Simulation summary

Task: estimate the r2SCAN shifted to the HSE06 gap result for orthorhombic Na2MnN2 (space group Ibam).
Answer: refractive index at 589 nm (along a) 2.25, refractive index at 589 nm (along b) 2.14 and refractive index at 589 nm (along c) 3.07

Task: estimate the r2SCAN+rVV10 result for monoclinic C7H6N2S3 (space group P21/c).
Answer: computed band gap 1.62 eV

Q: What does DFT (r2SCAN) give for orthorhombic Zr6SnSb (space group Amm2)?
A: The plasma frequency is 2.81 eV, the rms Fermi velocity is 3.12 ×10⁵ m/s, the resistivity times mean free path is 20.9 ×10⁻¹⁶ Ω m², the lowest plasma frequency is 2.36 eV, the highest plasma frequency is 3.08 eV and the resistivity times mean free path along best axis is 18.5 ×10⁻¹⁶ Ω m².

Task: estimate the DFT (r2SCAN) result for tetragonal TiMo5Si2 (space group P-4m2).
Answer: mean Bader charge (Ti) 1.25 e, mean Bader charge (Mo) 0.06 e and mean Bader charge (Si) -0.78 e

Q: What does DFT (r2SCAN) give for monoclinic Ca2AgZn (space group P21/m)?
A: The absorption of a small sphere in water (400 to 700 nm) is 41 μm²/μm³ and the absorption of a small sphere in water (700 to 1350 nm) is 4.3 μm²/μm³.

Q: What does DFT (r2SCAN) give for orthorhombic Rb3AuGe4 (space group Pmmn)?
A: The electrons per atom (filled shells, Ge 4p) is 2.9 and the band centre from the valence band top (filled shells, Ge 4p) is -2.01 eV.

Task: estimate the DFT (r2SCAN) result for hexagonal Dy12Re5C15 (space group P-62m).
Answer: shear modulus 76.0 GPa, Young's modulus 193 GPa, Poisson ratio 0.27, density 10.1 g/cm³, hydrostatic bulk modulus 139 GPa and universal anisotropy index 0.63

Q: What does DFT (r2SCAN) give for tetragonal PaPuO6 (space group I4/m)?
A: The energy above hull is 129 meV/atom, the cohesive energy is 6.23 eV/atom, the density is 6.59 g/cm³ and the formation energy with spin-orbit coupling is -2.981 eV/atom.